Calculated properties

Crystal; Symmetry; Case; Functional; Remark; Formation energy [eV]
intermetallic ScRh4Ga3; R-3m, rhombohedral; neutral Sc_Rh (14-fold site), 32-atom cell, chemical potentials of the pure elements; GGA-PBEsol; -; 0.9
intermetallic Mn6Co5Pt; Immm, orthorhombic; neutral V_Mn (next to 7 Co, 6 Mn and 1 Pt), 24-atom cell, chemical potentials of the pure elements; PET-OMat-S (machine-learned potential); -; 2.5
KAg2VO4 (potassium silver vanadium oxide); I-42m, tetragonal; neutral vanadium antisite on the Ag site, 32-atom cell, chemical potentials of the pure elements; GGA-PBEsol; -; -1.2
intermetallic La8RuIrPt2; P2/m, monoclinic; neutral Ru_i, 24-atom cell, chemical potentials of the pure elements; HSE; doubtful: it includes the strain energy of another functional's geometry; -0.4
Mg2WPd9; P4/mmm; neutral Pd-on-W antisite, 48-atom cell, from the pure elements; HSE; doubtful: it includes the strain energy of another functional's geometry; 0.2
intermetallic La2Pt3PdSn2; P3m1, trigonal; neutral V_La (8-fold site), 32-atom cell, chemical potentials of the pure elements; rev-vdW-DF2; doubtful: it includes the strain energy of another functional's geometry; 4.4
intermetallic Ba3Pt7Cu2; R-3m, rhombohedral; neutral V_Cu, 36-atom cell, chemical potentials of the pure elements; HSE; doubtful: it includes the strain energy of another functional's geometry; 0.8
RbGeSbBr6; P312, trigonal; neutral V_Br, 27-atom cell, chemical potentials of the pure elements; AM05; doubtful: it includes the strain energy of another functional's geometry; 2.4
intermetallic Ag3Zn3Al; P6_3/m, hexagonal; neutral Al_Zn, 28-atom cell, chemical potentials of the pure elements; r2SCAN+SOC; doubtful: it includes the strain energy of another functional's geometry; 0.1
ordered In0.25Al0.75P; R3m, rhombohedral; neutral V_P (site 1 of 4), 32-atom cell, chemical potentials of the pure elements; GGA-PBEsol; doubtful; 2.3
Sn3Si3CGe5; Cm, monoclinic; neutral Sn_Si (site 1 of 3), 36-atom cell, chemical potentials of the pure elements; r²SCAN; -; 0.4
FeRh4AuGa2; P4/mmm; neutral Fe-on-Ga antisite (next to 4 Fe and 8 Rh), 32-atom cell, from the pure elements; r²SCAN; doubtful: it relaxed to a cell whose proportions differ from the given one's by over 8%; 1.1